Simulation summary

PBEsol predicts that the (010) surface of TiVSi4 (space group Amm2) (3.5 Å film) has a surface energy per unit area of 2.28 J/m2.

PBE+D3(BJ) gives a sheet of NbS2 (space group P63mc) (1 layer) a mean distance to the closest neighbouring atom of 2.471 Å, a thickness d from the bottommost to the topmost atom of 3.099 Å and a unit-cell parameter a of 3.335 Å.

PBE0 gives Sn4Se7S (space group P1) (remark: doubtful: it includes the strain energy of another functional's geometry) a ΔE_mix vs. I-42d SnS2 and I-42d SnSe2 of 0.745 meV atom⁻¹.

SCAN predicts that a two-dimensional structure of arsenic triselenide (space group C2/m) (3L) has an ionization potential of 5.34 eV.

r2SCAN+D3(BJ)-ATM gives a neutral N monovacancy (site 6 of 6) in ordered Ga0.5Al0.5B2N3 (space group Cm) (36-atom cell, μ_i = μ_i(pure element)) a formation energy of 5.39 eV.

PBEsol predicts that Co6Fe (space group R-3m) has an atomic volume of 10.5 Å³ per atom.

MACE-MPA-0 (machine-learned potential) predicts that a (11-20)-oriented surface of ZnK4CSe (space group R3m) (13.8 Å thick film) has a surface energy per unit area of 0.19 J/m2.

PBE0@PBE gives Sb4S3Te3 (space group P1) a theoretical largest gap near E_F of 1.145 eV and a theoretical energy gap between occupied and unoccupied states of 1.145 eV.

PBE gives a neutral Sc monovacancy (site 3 of 4) in Sc2GaN3 (space group P3m1) (supercell of 36 atoms) a theoretical energy gap between occupied and unoccupied states of 0.000 eV.

r2SCAN predicts that a neutral H interstitial in monoclinic NaOH (space group P21/m) (24-atom cell) (remark: doubtful: the moment doesn't fit the electron count, so bands are partly filled on this k-mesh) has a M_tot per cell of 0.816 μ_B and a largest atomic spin magnetic moment of 0.087 μ_B.

r2SCAN gives VTiO4 (space group Pc) (remark: doubtful: it includes the strain energy of another functional's geometry) an enthalpy of formation of -2.94 eV per atom.

r2SCAN gives NiLaSi (space group I41md) a N(E) within ~0.2 eV of E_F of 0.744 states/eV per atom.